Calculated properties

LDA gives monoclinic Bi<sub>4</sub>SeTe<sub>5</sub> in P2/m (remark: doubtful) an extinction coefficient at 589 nm of 5.425.